Computed values

Task: estimate the DFT-HSE06 result for Pb₂SnS₃ (space group Immm, #71) (ε_biax = +0.5% in the (010) plane).
Answer: longest Pb–neighbour distance in the first coordination sphere 3.014 Å and strain perpendicular to the (010) plane -0.126 %

Task: estimate the r²SCAN+rVV10 result for PbBrI (space group P2₁/m, #11) (ε_biax = -2% in the (100) plane).
Answer: longest Pb–neighbour distance in the first coordination sphere 3.217 Å and strain perpendicular to the (100) plane 2.111 %

Q: What does DFT-HSE06 give for Pb₄Cd₂S₃Se₃ (space group C2/m, #12) (+1.5% [010] uniaxial strain)?
A: The longest Pb–neighbour distance in the first coordination sphere is 3.137 Å and the mean transverse strain ε_trans is -0.442 %.

Q: What does DFT-r2SCAN give for Sr₂SnPbSi (space group Pm, #6) (ε_biax = -2.4% in the (010) plane)?
A: The longest Pb–neighbour distance in the first coordination sphere is 2.659 Å and the strain perpendicular to the (010) plane is 1.047 %.

Task: estimate the DFT-r2SCAN result for Pb2O3 (space group P21/c) (+1% uniaxial strain along [100]).
Answer: longest Pb–neighbour distance in the first coordination sphere 3.073 Å and mean transverse strain ε_trans -0.256 %

Q: What does DFT-r2SCAN give for BaPb2F6 (space group Immm) (at 2.5 GPa)?
A: The longest Pb–neighbour distance in the first coordination sphere is 2.559 Å and the volume change is -3.192 %.

Task: estimate the DFT-r2SCAN result for BaPb₃S₄ (space group Cmmm, #65) (+0.8% [010] uniaxial strain).
Answer: longest Pb–neighbour distance in the first coordination sphere 3.068 Å and mean transverse strain ε_trans -0.098 %

Q: What does DFT-r2SCAN give for MgZnPbSnS4 (space group P2/m) (+2.4% uniaxial strain along [010])?
A: The longest Pb–neighbour distance in the first coordination sphere is 2.949 Å and the mean transverse strain ε_trans is -0.772 %.

Task: estimate the DFT-r2SCAN result for In₂PbBr₂I₂ (space group C2/m, #12) (ε_biax = +0.8% in the (100) plane).
Answer: longest Pb–neighbour distance in the first coordination sphere 3.232 Å and strain perpendicular to the (100) plane -0.885 %

Task: estimate the DFT-r2SCAN result for Sn₃PbSi₂ (space group Imm2, #44) (ε_biax = +3.6% in the (100) plane).
Answer: longest Pb–neighbour distance in the first coordination sphere 2.917 Å and strain perpendicular to the (100) plane -2.288 %

Task: estimate the DFT-HSE06 result for PbCdSn2Se4 (space group C2/m) (+3% biaxial strain in the (010) plane).
Answer: longest Pb–neighbour distance in the first coordination sphere 3.166 Å and strain perpendicular to the (010) plane -1.943 %

Q: What does DFT-HSE06 give for Pb₂SeTe (space group Pmm2, #25) (+1.6% [010] uniaxial strain)?
A: The longest Pb–neighbour distance in the first coordination sphere is 3.454 Å and the mean transverse strain ε_trans is -0.149 %.

Task: estimate the DFT-r2SCAN result for BaPbLu₄O₈ (space group Amm2, #38) (ε_biax = +1.5% in the (001) plane).
Answer: longest Pb–neighbour distance in the first coordination sphere 2.393 Å and strain perpendicular to the (001) plane -1.237 %

Q: What does DFT-r2SCAN give for PbCO₂Cl (space group C2/m, #12) (ε_biax = -1% in the (010) plane)?
A: The longest Pb–neighbour distance in the first coordination sphere is 2.712 Å and the strain perpendicular to the (010) plane is 0.631 %.

Task: estimate the DFT-r2SCAN result for CaPbHf₂O₆ (space group Imm2, #44) (ε_biax = +2% in the (100) plane).
Answer: longest Pb–neighbour distance in the first coordination sphere 2.623 Å and strain perpendicular to the (100) plane -1.426 %

Q: What does DFT-r2SCAN give for Pb₃CdSe₄ (space group C2/m, #12) (ε_biax = -1.5% in the (010) plane)?
A: The longest Pb–neighbour distance in the first coordination sphere is 3.156 Å and the strain perpendicular to the (010) plane is 1.443 %.